Simulation summary

[GGA-PBEsol] Ta4NbPt [Amm2] (remark: doubtful: the cell and its end members may not have kept one structure): energy relative to the composition-weighted average of Nb5Pt and Ta5Pt in their Cmmm forms = -11.86 meV per atom